First-principles data

With DFT (LDA), we obtain for the (110) facet of AlScYMg [F-43m] (7.5 Å thick layer) a workfunction of 3.5 eV.
Calculations on the point defect Si(As) (next to 3 Al and 1 Ga) in Al5GaAs3Sb3 [P3m1] (sublattice concentration 1/12) with r2SCAN+rVV10 (remark: doubtful: it includes the strain energy of another functional's geometry) yield a substitution energy of 1.7 eV.
With DFT-PBEsol, we obtain for Hg7Cd5S12 [Pm] a ΔEf of -0.4 eV atom⁻¹.
With DFT-PBEsol, we obtain for the (010) surface of Ta2Ni2GeSi [Pmc21] (7.1 Å film) a calculated band gap Eg of 0.0 eV.